{"compound": "Si2ON2", "space_group": "Cmc2_1", "system": "carbon substitutional on silicon", "method": "DD-RSH-CAM", "remark": "this charge state isn't settled", "distance from the C atom to its nearest neighbour, N (charge -4) [Å]": 1.50, "displacement of the C atom from the lattice site (charge -4) [Å]": 1.33}